Crystal  Symmetry  Case  Theory  Remark  Result  experiment
Ir₃ZrRhBi₃O₁₄  R3̄m, No. 166  -  DFT-PBEsol  -  shear modulus 93 GPa; Young's modulus 245 GPa  -
Cu4Ti3O8  P2/m  (12-1) surface  DFT-r2SCAN  -  ionization energy 4.13 eV  -
Ca₂OSe  P1̄, No. 2  -  DFT-r2SCAN  -  net magnetic moment 0.00 μB/atom  -
ZnY₂SrO₅  Pna2₁, No. 33  -  DFT-r2SCAN  -  net magnetic moment 0.00 μB/atom  -
MoFeF₆  P2/c, No. 13  -  r2SCAN+U  -  bulk modulus 28 GPa  -
HoCdMnScO6  P21/c  -  r2SCAN+U  -  formation energy -2.86 eV/atom  -
AlRu₄MnB₂  P6̄m2, No. 187  -  DFT-r2SCAN  -  net magnetic moment 0.00 μB/atom  -
Fe2Rh  Pmma  -  DFT-r2SCAN  -  volume 12.9 Å³/atom  -
VBeCsS₃  P2₁/m, No. 11  -  DFT-HSE06  the magnetic order is undecided  largest atomic moment 1.75 μB; magnetisation 0.17 T; lead of parallel spins over the best other order 0.0 meV per magnetic atom  -
SnCr₂O₅  C2/c, No. 15  -  r2SCAN+U+rVV10  -  density 5.83 g/cm³; energy above competing phases 77 meV/atom  -
Mn₆Nb₆Ge₄BAs  P6̄2m, No. 189  -  DFT-r2SCAN  -  formation energy -0.46 eV/atom  -
Ta₇Si  Pm3̄, No. 200  -  DFT-r2SCAN  -  formation energy -0.16 eV/atom  -
GaMn₂Li₂Te₅  P2₁, No. 4  -  DFT-r2SCAN  -  bulk modulus 29 GPa  -
Cu2Ni2O5  C2/c  -  r2SCAN+U  -  formation energy -0.91 eV/atom  -
hexagonal close-packed Re  -  -  DFT-r2SCAN  -  calculated band gap 0.00 eV  band gap = 0 eV (a metal, no gap)
Ni16O15(OH)2  P-3m1  -  the RPA on the spins' coupling (on r2SCAN+U's orbitals)  -  lead of parallel spins by the RPA -106 meV per magnetic atom  -